Relaxed structures from a DFT study of the aqueous cleavage of the Cd-S bond of Cd(OH)(H2O)2-SH (a cluster model of CdS) by HCl; 3 further explicit waters, its parts already together

They can include metastable forms and fragments. Learned potentials proposed many of the starting structures.

The reactants' complex (1 Cd, 1 Cl, 13 H, 6 O and 1 S atoms, singlet), relaxed in B3LYP-D4 in a continuum of water:
22
pbc="F F F"
O -0.066 1.082 1.607
Cd -0.089 -1.192 1.11
O 2.262 -0.737 0.777
O -2.479 -0.766 0.947
S -0.118 -3.091 2.673
Cl -2.651 0.67 -1.831
O 1.869 0.672 -1.538
O -0.163 -1.163 -1.211
O -0.201 2.299 -0.808
H -0.857 1.323 2.114
H 2.308 -0.218 -0.061
H 2.748 -1.557 0.6
H -2.641 -0.294 0.094
H -2.978 -1.596 0.873
H 1.219 -3.266 2.655
H -1.018 1.898 -1.197
H 1.236 1.412 -1.376
H 2.416 0.927 -2.296
H -0.962 -0.659 -1.499
H 0.597 -0.61 -1.508
H -0.125 1.605 0.765
H -0.307 3.26 -0.89

The products' complex (1 Cd, 1 Cl, 13 H, 6 O and 1 S atoms, singlet), relaxed in B3LYP-D4 in a continuum of water:
22
pbc="F F F"
O 0.353 -1.726 -0.886
Cd -1.355 -1.174 0.576
O -2.457 -0.219 -1.302
O 0.047 -1.5 2.473
S 2.266 0.69 1.847
Cl -3.055 -2.844 1.131
O 1.684 0.617 -1.255
O -0.835 1.014 1.049
O -0.719 1.848 -1.585
H 0.969 -2.363 -0.492
H -2.478 -0.838 -2.048
H -1.895 0.539 -1.595
H 0.472 -2.373 2.471
H 0.792 -0.84 2.429
H 2.124 1.849 2.518
H -0.744 2.717 -2.011
H 1.963 0.816 -0.32
H 2.489 0.666 -1.793
H 0.125 1.007 1.31
H -0.857 1.504 0.193
H 0.896 -0.916 -1.076
H 0.213 1.526 -1.634

An intermediate (1 Cd, 1 Cl, 13 H, 6 O and 1 S atoms, singlet), relaxed in B3LYP-D4 in a continuum of water:
22
pbc="F F F"
O -1.569 -0.502 -2.663
Cd -0.734 -1.572 0.774
O -1.755 0.371 -0.035
O 1.431 -1.092 -0.013
S -0.697 -1.267 3.226
Cl -1.41 -3.236 -0.929
O 0.305 2.149 0.198
O 0.958 0.617 -2.089
O 1.68 0.723 2.114
H -1.589 -1.444 -2.395
H -1.835 0.235 -1.006
H -1.087 1.095 0.068
H 1.78 -0.472 0.663
H 1.323 -0.535 -0.829
H 0.189 3.091 0.392
H 0.092 -2.335 3.464
H -2.159 -0.429 -3.428
H 0.84 1.776 0.938
H 0.091 0.283 -2.403
H 0.734 1.308 -1.431
H 2.372 1.025 2.723
H 1.039 0.213 2.66

A reactant or product on its own (1 Cd, 1 Cl, 5 H and 3 O atoms, singlet), relaxed in B3LYP-D4 in a continuum of water:
10
pbc="F F F"
O -2.072 -0.542 -0.84
Cd -0.253 0.46 -0.527
O -0.054 0.497 1.836
O 1.257 -1.367 -0.497
Cl 1.116 2.352 -1.187
H -2.608 -0.02 -1.456
H 0.133 1.386 2.182
H -0.879 0.226 2.271
H 2.182 -1.072 -0.49
H 1.178 -1.921 -1.292
